PBE predicts that the anatase HfO2(001) surface (d_slab = 10.6 Å) has an average nearest-neighbour interatomic distance of 2.079 Å, a film thickness (nucleus to nucleus) of 8.959 Å and a minimum distance between any two atoms of 2.072 Å.
PBEsol predicts that the (110) surface of monoclinic Nb6C5 (C2/m) (13.5 Å film) has an average nearest-neighbour interatomic distance of 2.095 Å, a film thickness (nucleus to nucleus) of 12.47 Å and a minimum distance between any two atoms of 2.017 Å.
r2SCAN+D3(BJ) gives a sheet of ordered InTe0.25Se0.25S0.5 (Pm) (1 monolayer) an average nearest-neighbour interatomic distance of 2.583 Å, a height difference Δz between the highest and lowest atoms of 5.619 Å, a unit-cell parameter a of 4.019 Å and a b of 6.916 Å.
PBE predicts that the hcp Cs(0001) surface (d_slab = 13.2 Å) has an average nearest-neighbour interatomic distance of 5.455 Å, a film thickness (nucleus to nucleus) of 8.827 Å and a minimum distance between any two atoms of 5.455 Å.
PBE gives the ordered Ga0.2Al0.8P(100) surface (I-4m2) (d_slab = 7.8 Å) an average nearest-neighbour interatomic distance of 2.348 Å, a film thickness (nucleus to nucleus) of 6.312 Å and a minimum distance between any two atoms of 2.334 Å.
PBE+D3(BJ) predicts that a sheet of BiSbSe2Te (R3m) (1 monolayer) has an average nearest-neighbour interatomic distance of 2.899 Å, a height difference Δz between the highest and lowest atoms of 7.255 Å and a unit-cell parameter a of 4.142 Å.
PBEsol predicts that the (11-20) surface of CuInSTe (R3m) (6.3 Å film) has an average nearest-neighbour interatomic distance of 2.377 Å, a film thickness (nucleus to nucleus) of 4.821 Å and a minimum distance between any two atoms of 2.210 Å.
PBE predicts that a (010) film of TiSi (ca. 13 Å thick, outermost titanium exchanged for tantalum) has an average nearest-neighbour interatomic distance of 2.634 Å, a height difference Δz between the highest and lowest atoms of 10.74 Å and a nearest-neighbour distance from a substitution site to the rest of the slab of 2.634 Å.